ordered Cs₀.₅Na₀.₅F (R3̄m) / SevenNet-0 (machine-learned potential) / formation energy from the elements: -2.55 eV atom⁻¹
HgZn₂PAs (P4mm) / PBE / formation energy from the elements: 0.09 eV atom⁻¹
SiC (P6₃/mmc) / PBE (remark: doubtful: it includes the strain energy of another functional's geometry) / formation energy from the elements: 0.52 eV atom⁻¹; vs expt.: SiC (phase not stated): formation enthalpy -15 kcal/mol (298 K)
Cr₂WHfN₄ (chromium tungsten hafnium nitride) (P3m1) / r2SCAN (remark: doubtful: it includes the strain energy of another functional's geometry) / formation energy from the elements: -0.64 eV atom⁻¹
BiRuO3 (P4mm) / PW91 (remark: doubtful: it includes the strain energy of another functional's geometry) / formation energy from the elements: -0.82 eV atom⁻¹
InSc3AlN5 (Cm) / LDA (remark: doubtful: it includes the strain energy of another functional's geometry) / formation energy from the elements: -1.62 eV atom⁻¹
ordered SnS₀.₆Se₁.₄ (P3m1) / optB88-vdW / formation energy from the elements: -0.34 eV atom⁻¹
MnNbSi₂ (manganese niobium silicide) (P2₁) / PET-OMat-S (machine-learned potential) / formation energy from the elements: -0.35 eV atom⁻¹
Ba₂CdGeO₅ (Pmm2) / MACE-MPA-0 (machine-learned potential) / formation energy from the elements: -1.98 eV atom⁻¹
ordered GaSe₀.₇₅S₀.₂₅ (P3m1) / PBE+D3(BJ) / formation energy from the elements: -0.60 eV atom⁻¹
Pb₂HfSnO₆ (lead hafnium tin oxide) (R3m) / PBEsol / formation energy from the elements: -2.13 eV atom⁻¹
CuMgHBr2 (P2/m) / PBEsol / formation energy from the elements: -0.52 eV atom⁻¹